- Ba2SrAu6 [P6/mmm]: PBEsol bulk modulus B_0 55 GPa
- PtAg3HgCu3 [Pmmm]: PBEsol bulk modulus B_0 144 GPa
- BaMg6Ag2 [P4/mmm]: PBEsol bulk modulus B_0 39 GPa
- SrMg₂O₃ [Immm]: rigid-ion Morse (force field) bulk modulus B_0 111 GPa
- Ca4Rh4SnSi2GeN4 [Pm]: PET-OMAD-S (machine-learned potential) bulk modulus B_0 110 GPa
- Cr₂WPt [Ama2]: SevenNet-0 (machine-learned potential) bulk modulus B_0 256 GPa
- LaCe3Ni4Bi4 [P-43m]: PET-OMat-S (machine-learned potential) bulk modulus B_0 73 GPa
- Ag₂Al₆As₃PTe₄ [Fmm2]: PET-OMat-S (machine-learned potential) bulk modulus B_0 54 GPa
- Au2N4TeSe [P1]: rev-vdW-DF2 bulk modulus B_0 9 GPa
- LaLuNi₂Sn [Cmmm]: PET-OMat-S (machine-learned potential) bulk modulus B_0 79 GPa
- InGeTe₃ [P3̄1m]: r²SCAN+rVV10 bulk modulus B_0 27 GPa
- Ba2Pt6GeAs [R-3m]: PBEsol bulk modulus B_0 121 GPa
- Tl₂CdGeSe₄ [I4̄2m]: PBEsol bulk modulus B_0 30 GPa
- ZrRh₆Ge₄ [P6̄m2]: HSE06 bulk modulus B_0 220 GPa
- Ca2Ni2GaC [Immm]: MACE-MPA-0 (machine-learned potential) bulk modulus B_0 62 GPa
- Ta3WMn2 [P4/mmm]: PBEsol bulk modulus B_0 257 GPa
- TaNb3As2P2 [C2]: SevenNet-l3i5 (machine-learned potential) bulk modulus B_0 175 GPa
- Pb₃Sn₃Te₅Se [C2/m]: MACE-MPA-0 (machine-learned potential) bulk modulus B_0 38 GPa
- Nb₄Mo [I4/m]: MACE-MPA-0 (machine-learned potential) bulk modulus B_0 190 GPa
- Ga₂BN₂As [Imm2]: SevenNet-0 (machine-learned potential) bulk modulus B_0 104 GPa
- CsRbK₄O₂Cl₂ [P4/m]: HSE06 bulk modulus B_0 36 GPa
- CsRb₃Br₄F₄ [Amm2]: PBEsol bulk modulus B_0 21 GPa
- Cu3NiSe4 [P-43m]: PBEsol bulk modulus B_0 29 GPa
- CsHg₂TlSe₄ [I222]: PBEsol bulk modulus B_0 15 GPa
- LaCuGa₃ [Fmm2]: PBEsol bulk modulus B_0 89 GPa
- MgCd₄Se₂Te₃ [Cm]: PBEsol bulk modulus B_0 44 GPa
- Ag₃CuIn [Pnma]: PBEsol bulk modulus B_0 111 GPa
- CdZn₃Se₃Te [R3m]: PBEsol bulk modulus B_0 58 GPa
- La₂Lu₂Co₂Sn₅ [Cm]: PET-OMat-S (machine-learned potential) bulk modulus B_0 68 GPa
- Ta4Re3Ir [Pmmm]: r2SCAN bulk modulus B_0 296 GPa
- Pd₅Cd [C2/m]: SevenNet-0 (machine-learned potential) bulk modulus B_0 143 GPa
- Mg₃ZnC₄N₈ [C2]: PET-OMat-S (machine-learned potential) bulk modulus B_0 62 GPa